First-principles data

Formula  Case  Method  Remark  Effective correlation energy U [eV]
N occupying the oxygen site in a-InGaZnO4 cooled from the melt at 3 K/ps  at an O site with original In–O bond lengths of 2.06, 2.09 and 2.10 Å  HSE06 (relaxed in HSE06)  a learned potential made the glass; not checked against measurements, and a related check on crystals missed; one site in one model  0.80